Q: What does r2SCAN meta-GGA give for the (100) surface of RuPSe (space group P21/c)?
A: The WF is 4.89 eV.

Task: estimate the r2SCAN+rVV10 result for the (150) CrB-type molybdenum monoboride surface.
Answer: WF 4.72 eV

Task: estimate the r2SCAN meta-GGA result for the (061) surface of NbMoB (space group Cmcm).
Answer: WF 4.48 eV

Task: estimate the r2SCAN meta-GGA result for the (131) Sc$_6$Se$_5$S surface (space group C2/m).
Answer: WF 2.93 eV

Q: What does r2SCAN meta-GGA give for the (010) surface of Ba2CuGeSi2 (space group Fmmm)?
A: The WF is 1.83 eV.

Q: What does r2SCAN meta-GGA give for the (101) surface of Fe3Si (space group P4/mmm)?
A: The WF is 4.05 eV.

Q: What does r2SCAN meta-GGA give for the (100) surface of Nb3Al2N (space group P4132)?
A: The WF is 3.83 eV.

Task: estimate the r2SCAN meta-GGA result for the (100) surface of Ti6In2O (space group C2/m).
Answer: WF 4.31 eV

Q: What does r2SCAN meta-GGA give for a (112̄0)-oriented Tb₂RhAl₃ surface (space group R3̄m, #166)?
A: The WF is 3.88 eV.

Task: estimate the r2SCAN meta-GGA result for the (021) Zn$_2$MoHf$_3$ surface (space group Cmmm).
Answer: WF 3.82 eV

Q: What does DFT (PBEsol) give for the (0001) Cd$_2$Na surface (space group P6/mmm)?
A: The WF is 2.73 eV.

Q: What does r2SCAN meta-GGA give for the (311) Pt$_2$K surface (space group Fd-3m)?
A: The WF is 3.50 eV.

Q: What does r2SCAN+rVV10 give for the (123) surface of Tl2Cu2SnTe4 (space group Ibam)?
A: The WF is 4.56 eV.

Q: What does r2SCAN meta-GGA give for the (221) B2 CoTi surface (space group Pm-3m)?
A: The WF is 3.59 eV.

Q: What does DFT (PBEsol) give for the (10-13) theta-dinickel silicide surface (space group P6$_3$/mmc) (without spin polarization)?
A: The WF is 4.85 eV.
In the lab, Ni2Si (Pnma) shows a work function of 4.94 eV.

Q: What does r2SCAN meta-GGA give for the (101) Nb$_2$Ti$_2$BaO$_6$ surface (space group P4/mmm)?
A: The WF is 3.02 eV.